At the transition-state theory on PBEsol with r2SCAN+rVV10's prefactor level, a single Mg adatom on bare wurtzite ZnO(10-10) (remark: the same calculation in r2SCAN+rVV10 missed its lab check on barriers; the adatom is metastable, as it's lower once it enters or rearranges the surface) shows a hopping rate per path in the second easiest direction at 25 °C of 1.1e-09 s⁻¹, a hopping rate per path in the second easiest direction at 100 °C of 3.9e-05 s⁻¹, a hopping rate per path in the second easiest direction at 250 °C of 6.3 s⁻¹ and a hopping rate per path in the second easiest direction at 400 °C of 4900 s⁻¹.
According to transition-state theory on rev-vdW-DF2 with r2SCAN+rVV10's prefactor, a single Ag adatom on the hydroxylated (0001) surface of α-Al<sub>2</sub>O<sub>3</sub>, 15.3 bridging OH groups per square nanometre (remark: the same calculation in r2SCAN+rVV10 missed its lab check on barriers) has a hopping rate per path in the second easiest direction at 25 °C of 2.9e+07 s⁻¹, a hopping rate per path in the second easiest direction at 100 °C of 2.6e+08 s⁻¹, a hopping rate per path in the second easiest direction at 250 °C of 3.1e+09 s⁻¹ and a hopping rate per path in the second easiest direction at 400 °C of 1.2e+10 s⁻¹.
At the transition-state theory on r2SCAN+rVV10 with PBEsol's prefactor level, Ni/W(211) (single adatom) (remark: this method missed its lab check on barriers; the program warned about an electronic state; the slab's magnetism may be an artefact) shows a hopping rate per path in the second easiest direction at 25 °C of 1.4e-09 s⁻¹, a hopping rate per path in the second easiest direction at 100 °C of 2.7e-05 s⁻¹, a hopping rate per path in the second easiest direction at 250 °C of 2.0 s⁻¹ and a hopping rate per path in the second easiest direction at 400 °C of 980 s⁻¹.
According to transition-state theory on rev-vdW-DF2, a single Zr adatom on bare RuAl(110) (remark: the same calculation in r2SCAN+rVV10 missed its lab check on barriers) has a hopping rate per path in the second easiest direction at 25 °C of 1.6e-08 s⁻¹, a hopping rate per path in the second easiest direction at 100 °C of 0.00020 s⁻¹, a hopping rate per path in the second easiest direction at 250 °C of 9.0 s⁻¹ and a hopping rate per path in the second easiest direction at 400 °C of 3500 s⁻¹.
According to transition-state theory on rev-vdW-DF2 with r2SCAN+rVV10's prefactor, a single Re adatom on clean GaN(10-10) (remark: the same calculation in r2SCAN+rVV10 missed its lab check on barriers; the adatom is metastable, as it's lower once it enters or rearranges the surface; assumes that the spin changes freely along the path) has a hopping rate per path in the second easiest direction at 25 °C of 1.4e-31 s⁻¹, a hopping rate per path in the second easiest direction at 100 °C of 1.3e-22 s⁻¹, a hopping rate per path in the second easiest direction at 250 °C of 2e-12 s⁻¹ and a hopping rate per path in the second easiest direction at 400 °C of 9.2e-07 s⁻¹.
At the transition-state theory on RPBE with PBEsol's prefactor level, Mg/Ru(10-10) (single adatom) (remark: the same calculation in r2SCAN+rVV10 missed its lab check on barriers; the program warned about an electronic state; the slab's magnetism may be an artefact) shows a hopping rate per path in the second easiest direction at 25 °C of 8.9 s⁻¹, a hopping rate per path in the second easiest direction at 100 °C of 1900 s⁻¹, a hopping rate per path in the second easiest direction at 250 °C of 870000 s⁻¹ and a hopping rate per path in the second easiest direction at 400 °C of 2.6e+07 s⁻¹.